An O atom (bonded to 1 In and 2 Ga; 2.90 Å from the defect) at an O vacancy (charge 0; the missing O was bonded to 1 In and 2 Ga; nearest metals Ga at 1.5 Å, Ga at 1.6 Å, In at 2.3 Å, In at 3.5 Å and Ga at 3.6 Å) in amorphous In-Ga mixed oxide with a molar In-to-Ga ratio of 1:1 was studied in DFT (r2SCAN) (remark: not checked against measurements; a learned potential made the glass; includes a lasting rearrangement of the glass; with the core hole its sign may differ), where its initial-state O 1s binding energy relative to the average for oxygen in the defect-free film equals -0.44 eV and its initial-state oxygen 1s core-electron binding energy minus that of the same atom without the defect equals -0.23 eV. An O atom (bonded to 2 Ga and 1 Zn; to 1 In, 2 Ga and 1 Zn without the defect; 2.89 Å from the defect) at interstitial H (charge +1; as a hydroxyl; nearest metals Zn at 2.3 Å, In at 2.4 Å, Ga at 2.5 Å, Zn at 2.7 Å and In at 3.0 Å) in non-crystalline In–Ga–Zn oxide with [In]:[Ga]:[Zn] = 4:2:3 was studied in DFT (r2SCAN) (remark: not checked against measurements; a learned potential made the glass; includes a lasting rearrangement of the glass; without the cell's charged background, about 0.2 eV higher per unit of positive charge; with the core hole its sign may differ), where its initial-state O 1s binding energy relative to the average for oxygen in the defect-free film equals 0.01 eV and its initial-state oxygen 1s core-electron binding energy minus that of the same atom without the defect equals -0.02 eV. Within DFT (r2SCAN), an O atom (bonded to 2 Ga and 1 Zn; 2.48 Å from the defect) at interstitial H (charge -1; as H on metal; nearest metals Ga at 1.7 Å, In at 2.3 Å, Ga at 2.5 Å, Ga at 2.6 Å and Zn at 3.1 Å) in amorphous phase of InGaZnO4 (270 K/ps quench) (remark: not checked against measurements; a learned potential made the glass; usually not the lowest form at this charge; without the cell's charged background, about 0.2 eV higher per unit of positive charge; with the core hole its sign may differ) is found to have an initial-state O 1s binding energy relative to the average for oxygen in the defect-free film of 0.03 eV and an initial-state oxygen 1s core-electron binding energy minus that of the same atom without the defect of -0.45 eV. Within DFT (r2SCAN), an O atom (bonded to 2 In and 2 Zn; 3.42 Å from the defect) at interstitial H (charge +1; as a hydroxyl; nearest metals Zn at 2.2 Å, Zn at 2.4 Å, Zn at 2.5 Å, In at 2.6 Å and In at 2.7 Å) in amorphous In-Zn mixed oxide with a molar In-to-Zn ratio of 1:1 (remark: not checked against measurements; a learned potential made the glass; includes a lasting rearrangement of the glass; without the cell's charged background, about 0.2 eV higher per unit of positive charge; with the core hole its sign may differ) is found to have an initial-state O 1s binding energy relative to the average for oxygen in the defect-free film of 0.28 eV and an initial-state oxygen 1s core-electron binding energy minus that of the same atom without the defect of 0.21 eV. Within DFT (r2SCAN), an O atom (bonded to 3 In; 2.96 Å from the defect) at an O vacancy (charge 0; the missing O was bonded to 3 In; nearest metals In at 1.7 Å, In at 2.0 Å, In at 2.1 Å, In at 3.7 Å and In at 3.7 Å) in amorphous In-Ga mixed oxide with a molar In-to-Ga ratio of 3:1 (remark: not checked against measurements; a learned potential made the glass; the structure isn't a minimum in HSE06; it may ionize in a larger cell; with the core hole its sign may differ) is found to have an initial-state O 1s binding energy relative to the average for oxygen in the defect-free film of -0.57 eV and an initial-state oxygen 1s core-electron binding energy minus that of the same atom without the defect of -0.04 eV. An O atom (bonded to 4 In; 3.29 Å from the defect) at an O vacancy holding one H (charge -1; as H on metal; the missing O was bonded to 3 In and 1 Zn; nearest metals In at 1.7 Å, Zn at 2.1 Å, In at 2.5 Å, In at 2.6 Å and In at 3.4 Å) in amorphous In-Ga-Zn oxide (In:Ga:Zn = 5:1:3) was studied in DFT (r2SCAN) (remark: not checked against measurements; a learned potential made the glass; it may ionize in a larger cell; metals trap two of the electrons, and in HSE06 such forms are almost never as stable as charge +1; without the cell's charged background, about 0.2 eV higher per unit of positive charge; with the core hole its sign may differ), where its initial-state O 1s binding energy relative to the average for oxygen in the defect-free film equals 0.06 eV and its initial-state oxygen 1s core-electron binding energy minus that of the same atom without the defect equals -0.18 eV. An O atom (bonded to 3 In and 1 Zn; to 3 In without the defect; 3.26 Å from the defect) at interstitial H (charge +1; as a hydroxyl; nearest metals In at 2.4 Å, In at 2.6 Å, Ga at 2.7 Å, In at 3.1 Å and In at 3.3 Å) in non-crystalline In–Ga–Zn oxide with [In]:[Ga]:[Zn] = 2:2:1 was studied in DFT (r2SCAN) (remark: not checked against measurements; a learned potential made the glass; includes a lasting rearrangement of the glass; without the cell's charged background, about 0.2 eV higher per unit of positive charge; with the core hole its sign may differ), where its initial-state O 1s binding energy relative to the average for oxygen in the defect-free film equals 0.71 eV and its initial-state oxygen 1s core-electron binding energy minus that of the same atom without the defect equals 0.45 eV. Within DFT (r2SCAN), an O atom (bonded to 4 Ga; to 3 Ga without the defect; 2.58 Å from the defect) at interstitial H (charge -1; as H on metal; nearest metals Ga at 1.6 Å, Ga at 2.5 Å, Ga at 2.6 Å, Ga at 2.8 Å and Ga at 3.7 Å) in Ga2O3 with an amorphous structure (remark: not checked against measurements; a learned potential made the glass; usually not the lowest form at this charge; includes a lasting rearrangement of the glass; without the cell's charged background, about 0.2 eV higher per unit of positive charge; with the core hole its sign may differ) is found to have an initial-state O 1s binding energy relative to the average for oxygen in the defect-free film of -0.46 eV and an initial-state oxygen 1s core-electron binding energy minus that of the same atom without the defect of -0.52 eV. Within DFT (r2SCAN), an O atom (bonded to 1 In and 2 Zn; to 1 In and 3 Zn without the defect; 3.18 Å from the defect) at an O vacancy (charge +2; the missing O was bonded to 1 In and 3 Zn; nearest metals Zn at 1.9 Å, In at 2.6 Å, Zn at 2.7 Å, Zn at 2.7 Å and Zn at 3.1 Å) in amorphous In-Zn mixed oxide with a molar In-to-Zn ratio of 1:3 (remark: not checked against measurements; a learned potential made the glass; without the cell's charged background, about 0.2 eV higher per unit of positive charge; with the core hole its sign may differ) is found to have an initial-state O 1s binding energy relative to the average for oxygen in the defect-free film of -0.26 eV and an initial-state oxygen 1s core-electron binding energy minus that of the same atom without the defect of 0.15 eV. An O atom (bonded to 3 In and 1 Zn; 3.37 Å from the defect) at an O vacancy holding one H (charge +1; as H on metal; the missing O was bonded to 3 In and 1 Zn; nearest metals In at 2.0 Å, In at 2.2 Å, Zn at 2.3 Å, In at 2.4 Å and Zn at 3.2 Å) in amorphous In-Ga-Zn oxide (In:Ga:Zn = 4:1:1) was studied in DFT (r2SCAN) (remark: not checked against measurements; a learned potential made the glass; without the cell's charged background, about 0.2 eV higher per unit of positive charge; with the core hole its sign may differ), where its initial-state O 1s binding energy relative to the average for oxygen in the defect-free film equals 0.02 eV and its initial-state oxygen 1s core-electron binding energy minus that of the same atom without the defect equals 0.16 eV. An O atom (of a hydroxyl; neighbours Zn at 2.14 Å (which has 4 O), In at 2.20 Å (6 O), In at 2.40 Å (6 O); H at 1.002 Å; 1.0 Å from the defect) at interstitial H (charge -1; as a hydroxyl; nearest metals In at 2.2 Å, Zn at 2.4 Å, Zn at 2.5 Å, In at 2.5 Å and In at 2.9 Å) in non-crystalline In–Ga–Zn oxide with [In]:[Ga]:[Zn] = 5:1:6 was studied in DFT (r2SCAN) (remark: not checked against measurements; a learned potential made the glass; metals trap two of the electrons, and in HSE06 such forms are almost never as stable as charge +1; includes a lasting rearrangement of the glass; without the cell's charged background, about 0.2 eV higher per unit of positive charge; with the core hole its sign may differ), where its initial-state O 1s binding energy relative to the average for oxygen in the defect-free film equals 0.73 eV and its initial-state oxygen 1s core-electron binding energy minus that of the same atom without the defect equals 0.73 eV. An O atom (bonded to 2 In and 1 Zn; to 2 In and 2 Zn without the defect; 2.21 Å from the defect) at an O vacancy (charge +2; the missing O was bonded to 1 In and 3 Zn; nearest metals In at 2.1 Å, Zn at 2.3 Å, Zn at 2.5 Å, Zn at 2.8 Å and Ga at 3.4 Å) in non-crystalline In–Ga–Zn oxide with [In]:[Ga]:[Zn] = 1:1:2 was studied in DFT (r2SCAN) (remark: not checked against measurements; a learned potential made the glass; without the cell's charged background, about 0.2 eV higher per unit of positive charge; with the core hole its sign may differ), where its initial-state O 1s binding energy relative to the average for oxygen in the defect-free film equals -0.07 eV and its initial-state oxygen 1s core-electron binding energy minus that of the same atom without the defect equals 0.11 eV. An O atom (bonded to 3 In and 1 Ga; 2.83 Å from the defect) at an O vacancy holding one H (charge -1; as H on metal; the missing O was bonded to 4 In; nearest metals In at 1.9 Å, In at 2.4 Å, In at 2.7 Å, In at 2.9 Å and In at 3.5 Å) in amorphous In-Ga-Zn oxide (In:Ga:Zn = 2:1:1) was studied in DFT (r2SCAN) (remark: not checked against measurements; a learned potential made the glass; it may ionize in a larger cell; metals trap two of the electrons, and in HSE06 such forms are almost never as stable as charge +1; without the cell's charged background, about 0.2 eV higher per unit of positive charge; with the core hole its sign may differ), where its initial-state O 1s binding energy relative to the average for oxygen in the defect-free film equals 0.39 eV and its initial-state oxygen 1s core-electron binding energy minus that of the same atom without the defect equals 0.16 eV. Within DFT (r2SCAN), an O atom (bonded to 2 Ga and 1 Zn; 3.46 Å from the defect) at interstitial H (charge -1; as a hydroxyl; nearest metals Ga at 2.4 Å, Ga at 2.4 Å, Zn at 2.9 Å, Ga at 2.9 Å and Ga at 3.3 Å) in amorphous Ga-Zn mixed oxide with a molar Ga-to-Zn ratio of 5:1 (remark: not checked against measurements; a learned potential made the glass; metals trap two of the electrons, and in HSE06 such forms are almost never as stable as charge +1; without the cell's charged background, about 0.2 eV higher per unit of positive charge; with the core hole its sign may differ) is found to have an initial-state O 1s binding energy relative to the average for oxygen in the defect-free film of -0.58 eV and an initial-state oxygen 1s core-electron binding energy minus that of the same atom without the defect of -0.12 eV. An O atom (bonded to 2 Ga; to 3 Ga without the defect; 2.11 Å from the defect) at an O vacancy holding one H (charge +1; as H on metal; the missing O was bonded to 3 Ga; nearest metals Ga at 2.0 Å, Ga at 2.2 Å, Ga at 2.7 Å, Ga at 3.0 Å and Ga at 3.3 Å) in amorphous In-Ga oxide (In:Ga = 1:5) was studied in DFT (r2SCAN) (remark: not checked against measurements; a learned potential made the glass; includes a lasting rearrangement of the glass; without the cell's charged background, about 0.2 eV higher per unit of positive charge; with the core hole its sign may differ), where its initial-state O 1s binding energy relative to the average for oxygen in the defect-free film equals -0.82 eV and its initial-state oxygen 1s core-electron binding energy minus that of the same atom without the defect equals -0.12 eV. An O atom (bonded to 1 Ga and 2 Zn; to 1 In, 1 Ga and 2 Zn without the defect; 3.15 Å from the defect) at an O vacancy (charge +2; the missing O was bonded to 1 In, 1 Ga and 2 Zn; nearest metals Zn at 2.6 Å, Zn at 2.9 Å, Ga at 3.1 Å, In at 3.1 Å and In at 3.4 Å) in non-crystalline In–Ga–Zn oxide with [In]:[Ga]:[Zn] = 3:1:2 was studied in DFT (r2SCAN) (remark: not checked against measurements; a learned potential made the glass; includes a lasting rearrangement of the glass; without the cell's charged background, about 0.2 eV higher per unit of positive charge; with the core hole its sign may differ), where its initial-state O 1s binding energy relative to the average for oxygen in the defect-free film equals -0.47 eV and its initial-state oxygen 1s core-electron binding energy minus that of the same atom without the defect equals -0.25 eV. An O atom (bonded to 4 Zn; 3.03 Å from the defect) at an O vacancy (charge 0; the missing O was bonded to 1 Ga and 3 Zn; nearest metals Zn at 1.5 Å, Ga at 1.6 Å, Zn at 2.2 Å, Zn at 2.6 Å and Zn at 2.8 Å) in non-crystalline In–Ga–Zn oxide with [In]:[Ga]:[Zn] = 1:1:4 was studied in DFT (r2SCAN) (remark: not checked against measurements; a learned potential made the glass; includes a lasting rearrangement of the glass; with the core hole its sign may differ), where its initial-state O 1s binding energy relative to the average for oxygen in the defect-free film equals -0.06 eV and its initial-state oxygen 1s core-electron binding energy minus that of the same atom without the defect equals -0.08 eV. Within DFT (r2SCAN), an O atom (bonded to 2 Ga and 1 Zn; 1.76 Å from the defect) at interstitial H (charge -1; as a hydroxyl; nearest metals Zn at 2.5 Å, Zn at 2.5 Å, Zn at 2.6 Å, Zn at 2.8 Å and Zn at 3.0 Å) in non-crystalline In–Ga–Zn oxide with [In]:[Ga]:[Zn] = 1:3:6 (remark: not checked against measurements; a learned potential made the glass; it may ionize in a larger cell; metals trap two of the electrons, and in HSE06 such forms are almost never as stable as charge +1; without the cell's charged background, about 0.2 eV higher per unit of positive charge; with the core hole its sign may differ) is found to have an initial-state O 1s binding energy relative to the average for oxygen in the defect-free film of -0.30 eV and an initial-state oxygen 1s core-electron binding energy minus that of the same atom without the defect of 0.05 eV. An O atom (bonded to 2 Ga and 2 Zn; 3.05 Å from the defect) at an O vacancy holding one H (charge -1; as H on metal; the missing O was bonded to 1 Ga and 3 Zn; nearest metals Zn at 1.4 Å, Zn at 1.9 Å, Zn at 2.0 Å, Ga at 2.3 Å and Zn at 3.3 Å) in amorphous Ga-Zn oxide (Ga:Zn = 1:5) was studied in DFT (r2SCAN) (remark: not checked against measurements; a learned potential made the glass; it may ionize in a larger cell; metals trap two of the electrons, and in HSE06 such forms are almost never as stable as charge +1; without the cell's charged background, about 0.2 eV higher per unit of positive charge; with the core hole its sign may differ), where its initial-state O 1s binding energy relative to the average for oxygen in the defect-free film equals 0.63 eV and its initial-state oxygen 1s core-electron binding energy minus that of the same atom without the defect equals -0.14 eV. Within DFT (r2SCAN), an O atom (bonded to 1 In and 2 Zn; 3.49 Å from the defect) at an O vacancy (charge 0; the missing O was bonded to 4 In; nearest metals In at 1.9 Å, In at 2.0 Å, In at 2.6 Å, In at 2.6 Å and In at 3.6 Å) in amorphous In-Ga-Zn oxide (In:Ga:Zn = 3:1:1) (remark: not checked against measurements; a learned potential made the glass; with the core hole its sign may differ) is found to have an initial-state O 1s binding energy relative to the average for oxygen in the defect-free film of -0.10 eV and an initial-state oxygen 1s core-electron binding energy minus that of the same atom without the defect of -0.06 eV. An O atom (bonded to 1 Ga and 3 Zn; 3.80 Å from the defect) at an O vacancy (charge +2; the missing O was bonded to 1 Ga and 3 Zn; nearest metals Ga at 2.5 Å, Zn at 2.6 Å, Zn at 2.7 Å, Zn at 2.8 Å and Ga at 3.6 Å) in amorphous Ga-Zn mixed oxide with a molar Ga-to-Zn ratio of 1:1 was studied in DFT (r2SCAN) (remark: not checked against measurements; a learned potential made the glass; includes a lasting rearrangement of the glass; without the cell's charged background, about 0.2 eV higher per unit of positive charge; with the core hole its sign may differ), where its initial-state O 1s binding energy relative to the average for oxygen in the defect-free film equals 0.64 eV and its initial-state oxygen 1s core-electron binding energy minus that of the same atom without the defect equals 0.45 eV. Within DFT (r2SCAN), an O atom (bonded to 2 Ga and 2 Zn; 3.55 Å from the defect) at an O vacancy holding one H (charge -1; as H on metal; the missing O was bonded to 2 In and 1 Ga; nearest metals Ga at 1.8 Å, In at 1.8 Å, In at 2.0 Å, Ga at 3.2 Å and Ga at 3.2 Å) in amorphous In-Ga-Zn oxide (In:Ga:Zn = 1:3:2) (remark: not checked against measurements; a learned potential made the glass; it may ionize in a larger cell; metals trap two of the electrons, and in HSE06 such forms are almost never as stable as charge +1; without the cell's charged background, about 0.2 eV higher per unit of positive charge; with the core hole its sign may differ) is found to have an initial-state O 1s binding energy relative to the average for oxygen in the defect-free film of 0.52 eV and an initial-state oxygen 1s core-electron binding energy minus that of the same atom without the defect of -0.16 eV.